DFT results

SnZr2S2Se4 (#5) by HSE06+D3(BJ) -> cell volume per atom 23.6 A^3/atom